Simulation summary

IrPt2CuAl8 [C222], neutral Cu-on-Pt antisite (next to 8 Al and 2 Ir), 36-atom cell, from the pure elements by r2SCAN+SOC (remark: doubtful: it includes the strain energy of another functional's geometry) → E_f 1.17 eV
CaPb3Zr4O12 [P1, No. 1], point defect V_Zr[0] (site 3 of 4), 40-atom cell, from the pure elements by HSE06 → E_f 13.08 eV
WMoRh2Co4 [Amm2, No. 38], point defect Rh_W[0], 32-atom cell, from the pure elements by PBEsol → E_f 1.40 eV
Ba2CuBiO6 [I4/mmm, No. 139], point defect V_Cu[0], 40-atom cell, from the pure elements by HSE06 (remark: doubtful: it includes the strain energy of another functional's geometry) → E_f 5.67 eV
Pt3Cu2 [P4/m, No. 83], point defect V_Pt[0] (next to 6 Cu and 6 Pt), 30-atom cell, Pt-rich by AM05 (remark: doubtful: it includes the strain energy of another functional's geometry) → E_f 1.66 eV
ZrFe12 [Immm, No. 71], point defect V_Fe[0] (site 3 of 3), 26-atom cell, Fe-rich by r2SCAN → E_f 2.16 eV
Ti6MoCu [I4/mmm, No. 139], point defect V_Mo[0], 32-atom cell, from the pure elements by PET-MAD-S 1.6 (machine-learned potential) → E_f 1.28 eV
IrIn2O6 [Pnnm, No. 58], point defect F_i[0], 36-atom cell, from the pure elements by HSE06 (remark: doubtful: it includes the strain energy of another functional's geometry) → E_f -0.89 eV